At the DFT (PBEsol) level, orthorhombic Ag2MgSnTe4 (Fmm2) shows an energy relative to the I-4 order of 5.158 meV/atom. According to PET-OMat-S (machine-learned potential), orthorhombic SSeTe2Zn4 (Fmm2) has an energy relative to the I-4 order of 14.38 meV/atom. At the TM level, tetragonal C4Ge2SiSn (I-42m) (remark: doubtful: it includes the strain energy of another functional's geometry) shows an energy relative to the I-4 order of -15.97 meV/atom. At the PBE0 level, tetragonal BeCdO4Sn (P-42c) (remark: doubtful: it includes the strain energy of another functional's geometry) shows an energy relative to the I-4 order of 34.84 meV/atom. At the DFT (r2SCAN) level, orthorhombic As4Be2GeSi (Fmm2) shows an energy relative to the I-4 order of 4.094 meV/atom. At the DFT (LDA) level, tetragonal AgBiNa2S4 (P4/n) (ordered P-4 structure with 33% unlike-atom pairs) (remark: doubtful: it includes the strain energy of another functional's geometry) shows an energy relative to the I-4 order of -43.67 meV/atom. According to DFT (PBEsol), orthorhombic CuGaHg2S4 (Fmm2) has an energy relative to the I-4 order of 15.01 meV/atom. At the HSEsol level, BeZnSnGeP4 (Ama2) (remark: doubtful: it includes the strain energy of another functional's geometry) shows an energy relative to the I-4 order of 31.29 meV/atom. At the DFT (r2SCAN) level, orthorhombic BeP4Si2Zn (Fmm2) shows an energy relative to the I-4 order of 19.00 meV/atom. According to hybrid DFT (HSE06), triclinic AgCuSe4SnZn (P1) has an energy relative to the I-4 order of -4.882 meV/atom. At the DFT (r2SCAN) level, orthorhombic As4HgMgSi2 (Aem2) (remark: doubtful: it includes the strain energy of another functional's geometry) shows an energy relative to the I-4 order of 39.38 meV/atom. At the revM06 level, orthorhombic Cu2GeS4Zn (Ama2) (remark: doubtful: it includes the strain energy of another functional's geometry) shows an energy relative to the I-4 order of 10.51 meV/atom. According to AM05, Ag2InAsS4 (Fmm2) (remark: doubtful: it includes the strain energy of another functional's geometry) has an energy relative to the I-4 order of -6.283 meV/atom. At the SOGGA11-X level, orthorhombic CuGaHg2Se4 (Aem2) (remark: doubtful: it includes the strain energy of another functional's geometry) shows an energy relative to the I-4 order of 7.569 meV/atom. According to DFT (PBEsol), orthorhombic AgCdS4TlZn (Ama2) has an energy relative to the I-4 order of 11.73 meV/atom. At the hybrid DFT (HSE06) level, tetragonal Al4SSeSi2 (I-42m) shows an energy relative to the I-4 order of 15.56 meV/atom. According to DFT (PBEsol), orthorhombic HgSb4Sn2Zn (Fmm2) has an energy relative to the I-4 order of 3.661 meV/atom. At the DFT (LDA) level, triclinic BeLi2SiTe4 (P1) (remark: doubtful: it includes the strain energy of another functional's geometry) shows an energy relative to the I-4 order of 131.7 meV/atom. At the HSEsol level, triclinic GeSi6Sn (P1) (remark: doubtful: it includes the strain energy of another functional's geometry) shows an energy relative to the I-4 order of -1.704 meV/atom. At the DFT (PBEsol) level, LiAgIn2Se4 (Ama2) shows an energy relative to the I-4 order of 42.20 meV/atom. According to r2SCAN0, orthorhombic BCu2InSe4 (Aem2) (remark: doubtful: it includes the strain energy of another functional's geometry) has an energy relative to the I-4 order of 39.05 meV/atom. At the revTPSS level, orthorhombic Ag2BeGeSe4 (Aem2) (remark: doubtful: it includes the strain energy of another functional's geometry) shows an energy relative to the I-4 order of 76.67 meV/atom. According to DFT (r2SCAN), CdSnZn2Te4 (Ama2) (remark: doubtful: it includes the strain energy of another functional's geometry) has an energy relative to the I-4 order of 3.503 meV/atom. At the DFT (PBEsol) level, triclinic AlAuSe4Sn (P1) (remark: doubtful) shows an energy relative to the I-4 order of 32.77 meV/atom. At the r2SCAN+SOC level, orthorhombic Ag2AlTe4Zn (Aem2) (remark: doubtful: it includes the strain energy of another functional's geometry) shows an energy relative to the I-4 order of 12.53 meV/atom. At the PBEsol+D3(BJ) level, orthorhombic AgCuGa2Se4 (Aem2) (remark: doubtful: it includes the strain energy of another functional's geometry) shows an energy relative to the I-4 order of 38.36 meV/atom. At the DFT (PBEsol) level, orthorhombic Hg2P4SiSn (Aem2) shows an energy relative to the I-4 order of 23.17 meV/atom. At the DFT (LDA) level, orthorhombic BeCu2Se4Sn (Fmm2) (remark: doubtful: it includes the strain energy of another functional's geometry) shows an energy relative to the I-4 order of 10.51 meV/atom. According to SCAN+rVV10, orthorhombic BInLi2S4 (Fmm2) (remark: doubtful: it includes the strain energy of another functional's geometry) has an energy relative to the I-4 order of 19.64 meV/atom. At the DFT (LDA) level, orthorhombic CuGaSe4Si (Ama2) (remark: doubtful: it includes the strain energy of another functional's geometry) shows an energy relative to the I-4 order of 48.75 meV/atom. At the DFT (r2SCAN) level, orthorhombic AgCuSnTe4Zn (Aem2) shows an energy relative to the I-4 order of 21.94 meV/atom. According to WC, NaAgIn2Se4 (Fmm2) (remark: doubtful: it includes the strain energy of another functional's geometry) has an energy relative to the I-4 order of 12.57 meV/atom.